## monoclinic HfO2 (space group P21/c), C on O's site next to La on Hf's site, charge -2, spin 1/2, on the O site with 4 Hf at a mean 2.20 Å, about C1 symmetry, nucleus: O with 4 Hf at 2.09 to 2.34 Å, 2.65 Å from the atom with the most spin
PBEsol on HSE06 geometries results
remark: the sign means little, as η is near 1
oxygen-17 quadrupole coupling constant (QCC): -0.88 MHz

## alpha-aluminum oxide (space group R-3c), Ge–Ge complex (GeAl–GeAl), charge +1, spin 1/2, about C3 symmetry, nucleus: O with 3 Al at 1.85 to 2.00 Å and 1 Ge at 1.89 Å, 1.89 Å from the atom with the most spin, mean of 3 alike
PBEsol on HSE06 geometries results
remark: this charge is never the stable one; the sign means little, as η is near 1
oxygen-17 quadrupole coupling constant (QCC): 2.64 MHz

## monoclinic zirconium dioxide, Cl–Ta complex (ClO–TaZr), charge -1, spin 1/2, on the O site with 3 Zr at a mean 2.09 Å, about C1 symmetry, nucleus: O with 3 Zr at 2.04 to 2.15 Å, 3.44 Å from the atom with the most spin
HSE results
remark: this charge is never the stable one; the sign means little, as η is near 1
oxygen-17 quadrupole coupling constant (QCC): -0.61 MHz
quadrupolar asymmetry parameter ηQ: 0.98

## rutile GeO2 (space group P42/mnm), Hg on Ge's site, charge -1, spin 1/2, about D2h symmetry, nucleus: O with 2 Ge at 1.78 Å and 1 Hg at 2.15 Å, 2.15 Å from the atom with the most spin, mean of 2 alike
r2SCAN on HSE06 geometries results
oxygen-17 quadrupole coupling constant (QCC): 6.67 MHz
∫(ρ↑ − ρ↓) dV over the atom's Voronoi cell: -0.007 electrons

## HfZrO4 (HZO) (space group Pc), S incorporated on the O sublattice (SO), polar orthorhombic phase, Hf and Zr in alternate (001) planes, charge +1, spin 1/2, on the O site with 2 Hf and 1 Zr at a mean 2.11 Å, about C1 symmetry, nucleus: O with 2 Hf at 2.07 to 2.20 Å and 1 Zr at 2.17 Å, 2.6 Å from the atom with the most spin
DD-PBE0 on HSE06 geometries results
remark: this charge is never the stable one; the sign means little, as η is near 1
oxygen-17 quadrupole coupling constant (QCC): -1.04 MHz

## hexagonal La2O3 (space group P-3m1), Al on La's site next to Ge on La's site, charge 0, spin 1/2, about C1 symmetry, nucleus: O with 1 Ge at 1.80 Å and 3 La at 2.55 to 2.71 Å, 1.8 Å from the atom with the most spin, mean of 2 alike
r2SCAN on HSE06 geometries results
remark: this charge is never the stable one
oxygen-17 quadrupole coupling constant (QCC): -5.06 MHz
∫(ρ↑ − ρ↓) dV over the atom's Voronoi cell: 0.101 electrons

## hafnon (hafnium orthosilicate), N–Si complex (NO–SiHf), charge 0, spin 1/2, about Cs symmetry, nucleus: O with 1 Si at 1.63 Å and 2 Hf at 2.11 to 2.27 Å, 2.92 Å from the atom with the most spin, mean of 2 alike
HSE results
remark: the sign means little, as η is near 1
oxygen-17 quadrupole coupling constant (QCC): -2.84 MHz
quadrupolar asymmetry parameter ηQ: 0.91

## anatase titania, F–N complex (FO–NO), charge +1, spin 1/2, about Cs symmetry, nucleus: O with 3 Ti at 1.81 to 2.06 Å, 2.55 Å from the atom with the most spin
r2SCAN on HSE06 geometries results
remark: this charge is never the stable one
oxygen-17 quadrupole coupling constant (QCC): 0.77 MHz
∫(ρ↑ − ρ↓) dV over the atom's Voronoi cell: 0.012 electrons

## rutile stannic oxide, Cr incorporated on the Sn sublattice (CrSn), charge -1, spin 3/2, about D2h symmetry, nucleus: O with 3 Sn at 2.06 Å, 3.81 Å from the atom with the most spin, mean of 4 alike
r2SCAN on HSE06 geometries results
oxygen-17 quadrupole coupling constant (QCC): 6.24 MHz
∫(ρ↑ − ρ↓) dV over the atom's Voronoi cell: 0.003 electrons

## bixbyite In2O3 (space group Ia-3), N on O's site next to a vacancy of In, charge 0, spin 1, on the In site with 6 O at a mean 2.19 Å, about C1 symmetry, nucleus: O with 1 N at 1.24 Å, 1.24 Å from the atom with the most spin
r2SCAN on HSE06 geometries results
oxygen-17 quadrupole coupling constant (QCC): -7.42 MHz
∫(ρ↑ − ρ↓) dV over the atom's Voronoi cell: 0.580 electrons